DFT results

## YSb2O4Cl (P4/mmm)
r2SCAN meta-GGA results
elastic stiffness c13: 34.35 GPa
elastic stiffness c33: 99.29 GPa
elastic stiffness c44: 26.05 GPa
Poisson's ratio (Voigt–Reuss–Hill average): 0.270
longitudinal wave speed c_L in a polycrystal: 5.051 km s⁻¹
shear sound speed (polycrystalline): 2.835 km s⁻¹

## Cd2Mg2Sr (I4/mmm)
HSE06 hybrid DFT results
heat of formation: -0.21 eV atom⁻¹

## C6Br8O4 (P-1), at 3 gigapascals
rVV10 results
calculated bandgap energy: 1.52 eV

## SiI3 (disilicon hexaiodide) (R-3)
vdW-DF2 results
electron effective mass: 1.15 m_0

## Ni7Mn (Im-3m), lattice fixed to that of MnFe7
r2SCAN meta-GGA results
total magnetic moment per atom: 1.04 Bohr magnetons per atom

## GdSbO4 (P2/c)
DFT (PBEsol) results
Voigt–Reuss–Hill shear modulus: 71.20 GPa
aggregate Young's modulus Y (VRH): 180.5 GPa
maximum atom-resolved spin moment: 6.855 Bohr magnetons
Poisson's ratio (Voigt–Reuss–Hill average): 0.268
longitudinal wave speed c_L in a polycrystal: 5.497 km s⁻¹
shear sound speed (polycrystalline): 3.096 km s⁻¹

## RuMn3Ti4 (Pmmm), -1.6% equibiaxial strain in (001)
MVS results
remark: doubtful
electronic DOS in a window of about ±0.2 eV centered on the Fermi energy: 0.722 states/eV per atom
spin polarization around the Fermi energy: -62.63 %
maximum atom-resolved spin moment: 2.060 Bohr magnetons

## CdHfF6 (P4/mmm), -0.75% biaxial strain in the (001) plane
r2SCAN meta-GGA results
n at 193 nm: 1.619
extinction coefficient k at 193 nm: 0.150

## GaWBa2O6 (Fm-3m)
r2SCAN meta-GGA results
mass per unit volume: 8.004 g cm⁻³
average distance from each atom to its closest neighbor: 2.164 Å
cell parameter a: 8.031 Å
average of the 6 shortest interatomic distances from the Ga site: 2.024 Å

## Co4SSe3 (Pmn21)
r2SCAN meta-GGA results
heat of formation: -0.22 eV atom⁻¹

## β-hafnium metal
CHGNet 0.3.0 (machine-learned potential) results
remark: doubtful: the cell is unstable against strain in DFT
K_0: 110 GPa
lab value: Hf (hcp, P63/mmc): bulk modulus = 109 GPa (polycrystal, 298 K)

## C14H12N2S4 (P-1)
DFT-LDA results
remark: doubtful
electron effective mass: 2.20 m_0

## In2CuAg2Pd (P3m1)
SOGGA results
electronic DOS in a window of about ±0.2 eV centered on the Fermi energy: 0.258 states/eV per atom

## PdB (I41/amd)
r2SCAN meta-GGA results
electronic DOS in a window of about ±0.2 eV centered on the Fermi energy: 0.281 states/eV per atom

## W2Mo2SeTe7 (P3m1), +1% uniaxial strain along [1-100]
HSE06 hybrid DFT results
calculated bandgap energy: 0.70 eV

## Ba4SrCdN2Bi2 (Cmmm)
r2SCAN meta-GGA results
mass per unit volume: 6.415 g cm⁻³
average distance from each atom to its closest neighbor: 2.779 Å
cell parameter a: 9.580 Å
cell parameter along the b axis: 11.47 Å
lattice parameter c: 5.634 Å
average of the 2 shortest interatomic distances from the Cd site: 2.146 Å

## Cu2MoTi5 (I4/mmm)
DFT (PBEsol) results
electronic DOS in a window of about ±0.2 eV centered on the Fermi energy: 1.304 states/eV per atom

## AuLaO3 (Pm-3m)
vdW-DF-cx results
electronic DOS in a window of about ±0.2 eV centered on the Fermi energy: 0.152 states/eV per atom
Voigt–Reuss–Hill shear modulus: 37.90 GPa
aggregate Young's modulus Y (VRH): 105.5 GPa
elastic stiffness c11: 308.0 GPa
elastic stiffness c12: 91.53 GPa
elastic stiffness c44: 15.31 GPa

## Al2PtFe (P4/mmm)
DFT-LDA results
heat of formation: -0.79 eV atom⁻¹

## CoAu3In3Sn (Pmm2), spins ferromagnetic
DFT-LDA results
remark: doubtful: it includes the strain energy of another functional's geometry
heat of formation: -0.07 eV atom⁻¹

## Ta2CSeTe (P3m1)
BEEF-vdW results
cell volume per atom: 19.1 A^3/atom

## Pd4W3V5 (I4mm), 33% unlike-species pairs, I4mm ordering
optB88-vdW results
electronic DOS in a window of about ±0.4 eV centered on the Fermi energy: 0.861 states/eV per atom

## VInMg2O6 (R3)
TM results
directional harmonic mean hole mass ⟨1/m_h*⟩⁻¹: 1.223 m_0

## Sc4Sb2PS (P4/mmm)
r2SCAN meta-GGA results
electronic DOS in a window of about ±0.2 eV centered on the Fermi energy: 0.269 states/eV per atom